First-principles data

Si(110):H (1 H per top Si) after H → F exchange at 0.8 sites/nm², recoil ejection of F from the surface, kick along the outward normal to the F atom, which has 1 F-Si bond to the surface and is outermost, 1.25 nm² cell at 0 K
functional: r²SCAN molecular dynamics
remark: not checked against measurements
estimated residual outward kinetic energy of F after escape, for a recoil energy of 7.016 eV: 0.17 eV
estimated residual outward kinetic energy of F after escape, for a recoil energy of 8.423 eV: 1.89 eV

gaseous SnCl3(acac), name: (acetylacetonato)trichlorotin
functional: binary-encounter-Bethe (BEB) theory on G0W0 levels//ωB97X-D3(BJ)
remark: this method missed its lab check
maximum total electron ionization cross section σ_max: 28.6 Å²

Ir(111) with 8.8 O per nm² on its terrace, etch step *IrO2 + *O → IrO3(g) (the Ir is an adatom, and takes O from the terrace), 1.02 nm² cell
functional: transition-state theory on rev-vdW-DF2//r²SCAN+rVV10
remark: not checked against measurements; a higher saddle may lie on the way; its electronic state is in doubt; the products lie above the transition state
log10(k/s⁻¹) for barrier crossing at 25 °C: 1.7
log10(k/s⁻¹) for barrier crossing at 250 °C: 6.5
log10(k/s⁻¹) for barrier crossing at 600 °C: 9.1

amorphous phase of In-Ga-Zn-O with 5:1:6 cation stoichiometry, In atom (with a share of the trapped electrons; neighbours O at 2.14, 2.21 and 2.25 Å; nearest metal Zn at 2.72 Å; 1.44 Å from the defect) at an O vacancy with one H 2.1 Å away (charge -1; as H on metal; the missing O was bonded to 2 In and 2 Zn; the metals nearest to the vacant site are In at 1.4 Å, Zn at 2.2 Å, Zn at 2.6 Å, Zn at 2.7 Å and In at 2.7 Å)
functional: LAK ΔSCF on r²SCAN geometries
remark: not checked against measurements; a learned potential made the glass; the structure isn't a minimum in HSE06; it may ionize in a larger cell; metals trap two of the electrons, and in HSE06 such forms are almost never as stable as charge +1; without the cell's charged background, about 0.2 eV higher per unit of positive charge
In 3d core-level shift (CLS) from the mean In binding energy in the pristine film: -0.47 eV

zinc-blende gallium phosphide (No. 216), point defect Nb_Ga, with the pure elements as reservoirs
functional: r²SCAN with HSE06 band edges
remark: not checked against measurements
defect formation energy E^f for a mid-gap Fermi level: 1.47 eV
defect charge state q (E_F at midgap): 0.00 e

baddeleyite-type hafnium oxide, point defect Cr_Hf, charge -1, 3 unpaired electrons, no free-carrier scattering, 1e20 defects/cm³, averaged over directions
functional: PBEsol (partly with r²SCAN force constants) + T-matrix and Boltzmann transport
remark: the same calculation in r2SCAN missed its lab check on dopants that give free carriers; the defect's scattering is probably a little low; leaves out scattering by the defect's spin or reorientation; the host's anharmonic force constants fit less well than usual
300 K lattice thermal conductivity with phonon MFPs boundary-limited to 20 nm: 4.89 W m⁻¹ K⁻¹
300 K lattice thermal conductivity with phonon MFPs boundary-limited to 100 nm: 7.57 W m⁻¹ K⁻¹
300 K lattice thermal conductivity with phonon MFPs boundary-limited to 1000 nm: 10.6 W m⁻¹ K⁻¹

the reaction Ni(CH2CHCH2)2* → Ni(CH2CHCH2)(CH2CHCH)* + H* on Si-terminated NiSi2(111) precovered with 15.6 Ni per nm², 1.15 nm² cell
functional: rev-vdW-DF2
remark: this method missed its lab check on clean surfaces' barriers; the barrier may be too low, as DFT didn't follow the whole path; it binds differently on the clean surface
coverage-induced shift of the transition-state energy from its clean-surface value, both relative to the gas phase: -0.36 eV

shorted capacitor of wurtzite Al0.67Sc0.33N (0001) on Mo(110) and under Ti-ended TiN(111), 8 cation planes thick, ordered alloy with zigzag chains of the rarer cation, bcc Mo and rock-salt TiN strained to fit the film, abrupt single-domain model, polarized toward the top interface, at the interface that the polarization points away from
functional: r²SCAN+rVV10
remark: not checked against measurements; the top electrode is strained by up to 5.6%
areal density of contacts between nitrogen in the film and molybdenum in the electrode: 19.3 per nm²
length of the shortest contact between nitrogen in the film and molybdenum in the electrode: 2.07 Å
average N–Mo contact length (N in the film, Mo in the electrode): 2.32 Å
areal density of contacts between aluminum in the film and molybdenum in the electrode: 13.3 per nm²
length of the shortest contact between aluminum in the film and molybdenum in the electrode: 2.66 Å
average Al–Mo contact length (Al in the film, Mo in the electrode): 2.92 Å

magnesium oxide (No. 225), point defect Tc_Mg, net spin 1 μB at charge 0 and 0 μB at charge -1
functional: DFT (r2SCAN)
remark: the carrier changes its orbital on the way; from an extrapolated curve; such barriers missed their lab check, and real ones can be far lower
classical h⁺ capture barrier (CCD curve crossing, q_initial = -1): 2.34 eV

reactant complex (RC) for the ligand-exchange reaction WH2Br3 + AlH3 → WH3Br2 + AlH2Br in the gas phase, doublet
functional: ωB97X-D3(BJ)
Al-Br bond distance (bond that forms during the reaction): 3.47 Å
aluminum-bromine bond order from Mayer analysis for the bond that the reaction forms: 0.00

hafnon (hafnium silicate), Al_Si-N_O pair, in its lowest form at each charge
functional: DD-r²SCAN
remark: not checked against measurements
relaxation volume (charge state +3, electron reservoir at the VBM): 7.7 Å³
defect relaxation volume in charge state +3 at E_F = E_CBM: 19.3 Å³

amorphous SiO2 with 4.1 OH per nm², band of the Si-O stretch of OH bonded to Hf and Si (one mode per cell) at the reacting site after the step (O)2HfCl2* + H2O → (O)2HfCl(OH)* + HCl (earlier: HfCl4 binds at O-H and loses Cl as HCl, then the grafted group loses Cl as HCl to another O-H), 1.5 nm² cell
functional: r²SCAN+rVV10
remark: such values missed their lab check in r2SCAN+rVV10; one small patch, and a learned potential made the glass; the product may have lower forms
wave number (harmonic): 818 cm-1

amorphous In-Ga oxide (In:Ga = 3:1), O atom (bonded to 3 In; 3.77 Å from the defect) at an O vacancy (charge 0; the missing O was bonded to 3 In and 1 Ga; nearest metals In at 1.7 Å, In at 2.0 Å, Ga at 2.4 Å, In at 2.7 Å and In at 3.6 Å)
functional: HSE06 on r²SCAN geometries
remark: such values missed their lab check; a learned potential made the glass
C_Q(¹⁷O): 4.81 MHz

α-alumina (No. 167), point defect Ag_i, charge 0, spin 1/2, about C3 symmetry, nucleus: O with 4 Al at 1.80 to 2.00 Å, 4.42 Å from the atom with the most spin, mean of 3 alike
functional: r²SCAN on HSE06 geometries
remark: this charge is never the stable one
e²qQ/h for ¹⁷O: -2.25 MHz
spin density integrated over the atom's Voronoi cell: 0.005 electrons

amorphous Ga-Zn mixed oxide with a molar Ga-to-Zn ratio of 1:1, O atom (bonded to 2 Ga and 2 Zn at 1.89 to 2.11 Å), defect-free, quenched sample 7
functional: HSE06 on r²SCAN geometries
remark: such values missed their lab check; a learned potential made the glass
C_Q(¹⁷O): 2.80 MHz

gas-phase reaction GaCl3(py) → GaCl3 + pyridine, py: pyridine
functional: a collision-limit estimate on PBE0-D3(BJ)
remark: not checked against measurements
log10 of the upper-bound first-order rate constant (s⁻¹) in the high-pressure limit at 200 °C: 2.3